{"formula": "Be in bcc Mo at the Σ = 3 symmetric tilt boundary, GB plane (112), rotation axis [1-10]", "case": "one solute atom per 0.73 nm²", "xc": "r2SCAN meta-GGA", "remark": "only its sign was checked against measurements", "change in Griffith work of interfacial separation per solute atom (Rice-Wang, negative if embrittling), solute at the energetically preferred site on either fracture surface [eV]": -0.81, "change in work of separation per unit area (solute at its most stable site on either fracture surface) [J/m2]": -0.18}
{"formula": "interstitial carbon at the Σ3 (111)[1-10] symmetric tilt GB in NiAl (CsCl structure type)", "case": "one solute atom per 0.57 nm²", "xc": "RPBE", "remark": "not checked against measurements; the fracture surfaces are metastable", "Rice-Wang strengthening energy per solute atom (positive = strengthening, negative = embrittling), solute left at its as-cleaved site [eV]": -0.18}
{"formula": "W replacing Al at the Σ11(113)[1-10] symmetric tilt GB of L1_2-Al3Sc", "case": "one solute atom per 1.11 nm²", "xc": "r2SCAN meta-GGA", "remark": "not checked against measurements", "change in Griffith work of interfacial separation per solute atom (Rice-Wang, negative if embrittling), solute at the energetically preferred site on either fracture surface [eV]": 0.31, "change in work of separation per unit area (solute at its most stable site on either fracture surface) [J/m2]": 0.04, "segregation energy at the free surface for the solute in its preferred site on either fracture surface, zero at a substitutional site in bulk Al3Sc (negative = segregates) [eV]": 0.14}
{"formula": "fcc Rh Σ3(112)[1-10] symmetrical tilt grain boundary with Ni solute", "case": "one solute atom per 0.71 nm²", "xc": "RPBE", "remark": "only its sign in r2SCAN was checked against measurements", "Rice-Wang strengthening energy per solute atom (positive = strengthening, negative = embrittling), solute left at its as-cleaved site [eV]": 0.01}
{"formula": "As atom replacing Si at the coincident-lattice interface between orthorhombic Pnma NiSi(010) and TaN(0001) of WC structure type with Ta termination", "case": "one solute atom per 1.42 nm², matched at 5:19 surface cells, rotated by 7.4°, TaN strained by 3.5% and -3%", "xc": "r2SCAN meta-GGA", "remark": "this method missed its lab check; an idealized interface, with no sites tried inside the TaN; the host has moments that may be an artifact; the conductor would break within itself first", "Rice-Wang change in cleavage work per impurity atom (negative when embrittling), impurity left on the NiSi side of the cleaved interface [eV]": -1.14, "change in work of separation per unit area, solute on the NiSi fracture surface [J/m2]": -0.13}
{"formula": "Ta at the Ir/TiN coincidence phase boundary with (111) planes facing each other and N-terminated TiN", "case": "one solute atom per 1.02 nm², matched at 16:13 surface cells, rotated by 13.9°, TiN strained by 0.8% and 0.8%", "xc": "DFT (PBEsol)", "remark": "the same calculation in r2SCAN missed its lab check; an idealized interface, with no sites tried inside the TiN", "Rice-Wang change in cleavage work per impurity atom (negative when embrittling), impurity left on the TiN side of the cleaved interface [eV]": 1.32}
{"formula": "ruthenium at the Σ7 (111) twist boundary in face-centered cubic copper", "case": "one solute atom per 1.16 nm²", "xc": "DFT (PBEsol)", "remark": "only its sign in r2SCAN was checked against measurements", "change in Griffith work of interfacial separation per solute atom (Rice-Wang, negative if embrittling), solute at the energetically preferred site on either fracture surface [eV]": 0.10}
{"formula": "interstitial H at the Σ5 (310)[001] symmetric tilt grain boundary in IrAl with the CsCl structure", "case": "one solute atom per 0.85 nm²", "xc": "DFT (PBEsol)", "remark": "not checked against measurements; on the faces it's nearly two separate defects", "change in Griffith work of interfacial separation per solute atom (Rice-Wang, negative if embrittling), solute at the energetically preferred site on either fracture surface [eV]": -0.97}
{"formula": "Hf at the coincidence interface of Ru(0001) with Ti-terminated TiN(111)", "case": "one solute atom per 1.01 nm², matched at 16:13 surface cells, rotated by 13.9°, TiN strained by 0.3% and 0.3%", "xc": "DFT (PBEsol)", "remark": "the same calculation in r2SCAN missed its lab check; an idealized interface, with no sites tried inside the TiN; the conductor would break within itself first", "Rice-Wang change in cleavage work per impurity atom (negative when embrittling), impurity left on the Ru side of the cleaved interface [eV]": -1.09}
{"formula": "Ru at the Cu(111)/Ta-terminated rock-salt TaN(111) coincidence interface", "case": "one solute atom per 0.72 nm², matched at 13:9 surface cells, rotated by 13.9°, TaN strained by -2.3% and -2.3%", "xc": "r2SCAN meta-GGA", "remark": "this method missed its lab check; an idealized interface, with no sites tried inside the TaN; the partner has distorted; the conductor would break within itself first", "Rice-Wang change in cleavage work per impurity atom (negative when embrittling), impurity left on the Cu side of the cleaved interface [eV]": 0.92, "change in work of separation per area for cleavage that leaves the solute on copper [J/m2]": 0.20}
{"formula": "Ni occupying Si sites at the coincidence-lattice interface of tetragonal WSi2(110) against Ti-terminated TiN(111)", "case": "one solute atom per 0.71 nm², matched at 4:9 surface cells, rotated by 0.2°, TiN strained by 1.2% and 0.4%", "xc": "RPBE", "remark": "the same calculation in r2SCAN missed its lab check; an idealized interface, with no sites tried inside the TiN; the conductor would break within itself first", "Rice-Wang change in cleavage work per impurity atom (negative when embrittling), impurity left on the TiN side of the cleaved interface [eV]": 0.68}
{"formula": "Mo-segregated Ir(111)/wz-AlN(000-1) coincidence interface, N-terminated", "case": "one solute atom per 0.77 nm², matched at 4:3 surface cells, rotated by 30°, AlN strained by 1% and 1%", "xc": "DFT (PBEsol)", "remark": "the same calculation in r2SCAN missed its lab check; an idealized interface, with no sites tried inside the AlN; the fracture surfaces are metastable; includes a transfer of charge that parted faces wouldn't have", "Rice-Wang change in cleavage work per impurity atom (negative when embrittling), impurity left on the AlN side of the cleaved interface [eV]": -1.24}
{"formula": "Mo substituting for Co at the coincidence interface of Si-terminated CoSi2(111) with Ta-terminated WC-type TaN(0001)", "case": "one solute atom per 0.86 nm², matched at 7:12 surface cells, rotated by 10.9°, TaN strained by -2.2% and -2.2%", "xc": "DFT (PBEsol)", "remark": "the same calculation in r2SCAN missed its lab check; an idealized interface, with no sites tried inside the TaN; the conductor would break within itself first", "Rice-Wang change in cleavage work per impurity atom (negative when embrittling), impurity left on the CoSi2 side of the cleaved interface [eV]": 0.93}
{"formula": "Ge at the coincidence interface of Cu(111) with two sheets of graphene", "case": "one solute atom per 0.66 nm², matched at 12:13 surface cells, rotated by 16.1°, graphene strained by -1.5% and -1.5%", "xc": "r²SCAN+rVV10", "remark": "the same calculation in r2SCAN missed its lab check; an idealized interface, with no sites tried inside the graphene", "segregation-induced change in the ideal work of separation per solute atom left on the graphene side (Rice-Wang, negative = embrittling) [eV]": 4.31, "work-of-separation change per unit area (solute on the graphene free surface after fracture) [J/m2]": 1.05}
{"formula": "tin at the coincidence-lattice interface of molybdenum (110) with the tantalum-terminated (0001) face of WC-type TaN", "case": "one solute atom per 1.05 nm², matched at 15:14 surface cells, rotated by 0.4°, TaN strained by 1.4% and -0.7%", "xc": "DFT (PBEsol)", "remark": "the same calculation in r2SCAN missed its lab check; an idealized interface, with no sites tried inside the TaN", "Rice-Wang change in cleavage work per impurity atom (negative when embrittling), impurity left on the Mo side of the cleaved interface [eV]": -1.98}
{"formula": "interstitial B at the Σ9 (221)[1-10] symmetric tilt grain boundary in fluorite CoSi2", "case": "one solute atom per 1.27 nm²", "xc": "DFT (PBEsol)", "remark": "not checked against measurements; it's nearly two separate defects in one place; on the faces it's nearly two separate defects", "Rice-Wang strengthening energy per solute atom (positive = strengthening, negative = embrittling), solute left at its as-cleaved site [eV]": -0.31}
{"formula": "interfacial W in the Mo(110)/Si3N4(0001) coincidence interface (beta polymorph of Si3N4)", "case": "one solute atom per 1.05 nm², matched at 15:2 surface cells, rotated by 19.5°, Si3N4 strained by 3.6% and 1.5%", "xc": "DFT (PBEsol)", "remark": "the same calculation in r2SCAN missed its lab check; an idealized interface, with no sites tried inside the Si3N4; the fracture surfaces are metastable; the parted face has a broken bond, near which the guest sits; includes a transfer of charge that parted faces wouldn't have", "Rice-Wang change in cleavage work per impurity atom (negative when embrittling), impurity left on the Si3N4 side of the cleaved interface [eV]": 0.47}
{"formula": "C-doped Au Σ5 (210)[001] symmetric tilt grain boundary (fcc)", "case": "one solute atom per 0.76 nm²", "xc": "DFT (PBEsol)", "remark": "only its sign in r2SCAN was checked against measurements", "Rice-Wang strengthening energy per solute atom (positive = strengthening, negative = embrittling), solute left at its as-cleaved site [eV]": -0.40}
{"formula": "Al at the coincidence interface of Cu(111) with two sheets of 2H-MoS2", "case": "one solute atom per 1.04 nm², matched at 19:12 surface cells, rotated by 6.6°, MoS2 strained by -0.2% and -0.2%", "xc": "r²SCAN+rVV10", "remark": "the same calculation in r2SCAN missed its lab check; an idealized interface, with no sites tried inside the MoS2", "Rice-Wang change in cleavage work per impurity atom (negative when embrittling), impurity left on the Cu side of the cleaved interface [eV]": -0.28, "change in work of separation per area for cleavage that leaves the solute on copper [J/m2]": -0.04}
{"formula": "substitutional Mg on Si sites at the (114)[1-10] symmetric tilt grain boundary of C11b-WSi2", "case": "one solute atom per 0.82 nm²", "xc": "r2SCAN meta-GGA", "remark": "not checked against measurements", "change in Griffith work of interfacial separation per solute atom (Rice-Wang, negative if embrittling), solute at the energetically preferred site on either fracture surface [eV]": -0.93, "change in work of separation per unit area (solute at its most stable site on either fracture surface) [J/m2]": -0.18, "segregation energy at the free surface for the solute in its preferred site on either fracture surface, zero at a substitutional site in bulk WSi2 (negative = segregates) [eV]": -1.24}
{"formula": "P at the Cu/TiN coincidence phase boundary with (111) planes facing each other and Ti-terminated TiN", "case": "one solute atom per 0.66 nm², matched at 4:3 surface cells, rotated by 30°, TiN strained by -2.4% and -2.4%", "xc": "DFT (PBEsol)", "remark": "the same calculation in r2SCAN missed its lab check; an idealized interface, with no sites tried inside the TiN; the conductor would break within itself first", "Rice-Wang change in cleavage work per impurity atom (negative when embrittling), impurity left on the TiN side of the cleaved interface [eV]": -1.05}
{"formula": "Cl substituting for Al at the metastable form of the coincidence interface of Al-terminated θ-CuAl2(001) with N-terminated WC-type TaN(0001)", "case": "one solute atom per 1.08 nm², matched at 3:15 surface cells, rotated by 15°, TaN strained by 0.1% and -3.7%", "xc": "RPBE", "remark": "the same calculation in r2SCAN missed its lab check; an idealized interface, with no sites tried inside the TaN; the clean interface may be only metastable; may depend strongly on the coverage; a lower structure may exist; the fracture surfaces are metastable; a lower, rearranged form isn't counted; the conductor would break within itself first", "Rice-Wang change in cleavage work per impurity atom (negative when embrittling), impurity left on the CuAl2 side of the cleaved interface [eV]": -2.24}
{"formula": "Cl substituting for Si at the coincidence interface of tetragonal MoSi2(110) with bilayer graphene", "case": "one solute atom per 0.71 nm², matched at 4:13 surface cells, rotated by 13.9°, graphene strained by 2.1% and 1.8%", "xc": "RPBE+D4", "remark": "the same calculation in r2SCAN missed its lab check; an idealized interface, with no sites tried inside the graphene; its dispersion energy is unsure; its electronic state is unsure", "Rice-Wang change in cleavage work per impurity atom (negative when embrittling), impurity left on the MoSi2 side of the cleaved interface [eV]": -1.26}
{"formula": "hcp Ru (10-13)[1-210] symmetric tilt grain boundary containing Ni", "case": "one solute atom per 0.67 nm²", "xc": "RPBE", "remark": "only its sign in r2SCAN was checked against measurements", "Rice-Wang strengthening energy per solute atom (positive = strengthening, negative = embrittling), solute left at its as-cleaved site [eV]": -0.25}